Simulation summary

harmonic transition-state theory on optB88-vdW//rev-vdW-DF2 run on splitting of Ni(CH2CHCH)* into Ni* and CH2CHCH* on Al/Ni-terminated NiAl(110) precovered by 6.4 Al(CH3) per square nanometre, 0.94 nm² cell (remark: the same calculation in rev-vdW-DF2 missed its lab check on clean surfaces' barriers; the layer rearranges into a higher form than its reference, and a lower one may exist; an adsorbed state may be short-lived) finished: log10 of the forward rate coefficient in s⁻¹ at 200 °C = 7.8, log10 of the forward rate coefficient in s⁻¹ at 300 °C = 8.8, log10 of the forward rate coefficient in s⁻¹ at 400 °C = 9.4, log₁₀(k_−1/s⁻¹), reverse step, per site with θ = 1 for each reacting adsorbate, T = 300 °C = 9.2
harmonic transition-state theory on r2SCAN+rVV10//rev-vdW-DF2 run on SiH2I2* → SiHI2* + H* on F-precovered, Si-terminated TaSi2(10-12) (15.7 F/nm²), 1.53 nm² cell (remark: the same calculation in rev-vdW-DF2 missed its lab check on clean surfaces' barriers; the surface itself rearranges; it may split as it lands; the layer has a lower arrangement that the search missed; the layer rearranges into a lower form than its reference; the search may have missed a lower arrangement of the layer; may include a further rebuilding of the surface) finished: log10 of the forward rate coefficient in s⁻¹ at 200 °C = -0.1, log10 of the forward rate coefficient in s⁻¹ at 300 °C = 2.1, log10 of the forward rate coefficient in s⁻¹ at 400 °C = 3.6
harmonic transition-state theory on RPBE//rev-vdW-DF2 run on loss of one H atom from adsorbed CH2C(C)CC to the Al/Ru-terminated RuAl(110) surface, leaving CHC(C)CC* and H* finished: log10 of the forward rate coefficient in s⁻¹ at 200 °C = 1.6, log10 of the forward rate coefficient in s⁻¹ at 300 °C = 3.6, log10 of the forward rate coefficient in s⁻¹ at 400 °C = 5.0, log₁₀(k_−1/s⁻¹), reverse step, per site with θ = 1 for each reacting adsorbate, T = 300 °C = 9.4
harmonic transition-state theory on optB88-vdW//rev-vdW-DF2 run on dissociation of adsorbed HI into H and I on the mixed Al/Rh-terminated (110) surface of RhAl at a precoverage of 4.9 I per nm², 1.01 nm² cell (remark: the same calculation in rev-vdW-DF2 missed its lab check on clean surfaces' barriers; an adsorbed state may be short-lived; a lower path, on which other bonds change too, may exist) finished: log10 of the forward rate coefficient in s⁻¹ at 200 °C = 8.7, log10 of the forward rate coefficient in s⁻¹ at 300 °C = 9.3, log10 of the forward rate coefficient in s⁻¹ at 400 °C = 9.8
harmonic transition-state theory on RPBE//rev-vdW-DF2 run on the reaction NH3* + O* → NH2* + OH* on Rh(111) precovered with 11.9 O per nm², 1.01 nm² cell finished: log10 of the forward rate constant in site⁻¹ s⁻¹ at 200 °C and unit coverages = -6.9, log10 of the forward rate constant in site⁻¹ s⁻¹ at 300 °C and unit coverages = -3.5, log10 of the forward rate constant in site⁻¹ s⁻¹ at 400 °C and unit coverages = -1.1, log₁₀(k_−1/s⁻¹), reverse step, per site with θ = 1 for each reacting adsorbate, T = 300 °C = 4.7
harmonic transition-state theory on r2SCAN+rVV10//rev-vdW-DF2 run on the reaction (CH3)2NNH2* → N(CH3)2* + NH2* on Ir(111) precovered with 2.5 Me-amd per nm², 1.61 nm² cell, Me-amd: N,N'-dimethylacetamidinate (remark: the same calculation in rev-vdW-DF2 missed its lab check on clean surfaces' barriers; may be too fast, as any rise to the separated fragments isn't counted) finished: log10 of the forward rate coefficient in s⁻¹ at 200 °C = 11.0, log10 of the forward rate coefficient in s⁻¹ at 300 °C = 11.3, log10 of the forward rate coefficient in s⁻¹ at 400 °C = 11.5
harmonic transition-state theory on rev-vdW-DF2 run on surface reaction RuCl2(CO)3(ads) + Al(ads) → RuCl(CO)3(ads) + AlCl(ads) on Ru(0001) bearing 13.2 preadsorbed Al per nm², 1.59 nm² cell (remark: this method missed its lab check on clean surfaces' barriers; an adsorbed state may be short-lived; it may split as it lands; the surface itself rearranges; the search may have missed a lower arrangement of the layer; only an estimate, as no saddle converged; may be too fast, as any rise to the separated fragments isn't counted) finished: log10 of the forward rate constant in site⁻¹ s⁻¹ at 200 °C and unit coverages = 11.1, log10 of the forward rate constant in site⁻¹ s⁻¹ at 300 °C and unit coverages = 11.6, log10 of the forward rate constant in site⁻¹ s⁻¹ at 400 °C and unit coverages = 11.9
harmonic transition-state theory on RPBE//rev-vdW-DF2 run on dissociation of adsorbed CH2NH2 into adsorbed CH2NH and H on Pt(111) finished: log10 of the forward rate coefficient in s⁻¹ at 200 °C = 0.9, log10 of the forward rate coefficient in s⁻¹ at 300 °C = 3.1, log10 of the forward rate coefficient in s⁻¹ at 400 °C = 4.6, log₁₀(k_−1/s⁻¹), reverse step, per site with θ = 1 for each reacting adsorbate, T = 300 °C = 6.7
harmonic transition-state theory on rev-vdW-DF2 run on the reaction Si(CH3)(N(CH3)2)* → SiN(CH3)2* + CH3* on W(110) (remark: this method missed its lab check on barriers) finished: log10 of the forward rate coefficient in s⁻¹ at 200 °C = 2.2, log10 of the forward rate coefficient in s⁻¹ at 300 °C = 4.0, log10 of the forward rate coefficient in s⁻¹ at 400 °C = 5.2, log₁₀(k_−1/s⁻¹), reverse step, per site with θ = 1 for each reacting adsorbate, T = 300 °C = 0.9
harmonic transition-state theory on optB88-vdW//rev-vdW-DF2 run on the reaction AlH(Cp)* → Al(Cp)* + H* on Al-terminated D023-ZrAl3(110) (remark: the same calculation in rev-vdW-DF2 missed its lab check on barriers) finished: log10 of the forward rate coefficient in s⁻¹ at 200 °C = 11.0, log10 of the forward rate coefficient in s⁻¹ at 300 °C = 11.4, log10 of the forward rate coefficient in s⁻¹ at 400 °C = 11.7, log₁₀(k_−1/s⁻¹), reverse step, per site with θ = 1 for each reacting adsorbate, T = 300 °C = 12.1
harmonic transition-state theory on RPBE//rev-vdW-DF2 run on the reaction Co(acac)3* → Co(CH3C(O)CHC(CH2)O)(acac)2* + H* on Si-terminated CoSi2(111) precovered with 6.1 Co per nm², 1.49 nm² cell, acac: acetylacetonate (remark: the barrier may be too high, as the path starts above the reactants' lowest state; may be too fast, as any rise to the separated fragments isn't counted; the reactant is unbound in this method, so this means little) finished: log10 of the forward rate coefficient in s⁻¹ at 200 °C = 8.3, log10 of the forward rate coefficient in s⁻¹ at 300 °C = 9.1, log10 of the forward rate coefficient in s⁻¹ at 400 °C = 9.6
harmonic transition-state theory on rev-vdW-DF2 run on the reaction Ni(CH2CHCH2)2* → Ni(CH2CHCH2)(CH2CCH2)* + H* on Ni-terminated δ-Ni2Si(100) (axes b < a < c) precovered with 4.8 I per nm², 1.05 nm² cell (remark: this method missed its lab check on clean surfaces' barriers; close to its periodic image, so may depend on the cell's size; the barrier may be too high, as the path starts above the reactants' lowest state; the layer rearranges into a higher form than its reference, and a lower one may exist; may be too fast, as any rise to the separated fragments isn't counted) finished: log10 of the forward rate coefficient in s⁻¹ at 200 °C = -2.0, log10 of the forward rate coefficient in s⁻¹ at 300 °C = 0.5, log10 of the forward rate coefficient in s⁻¹ at 400 °C = 2.3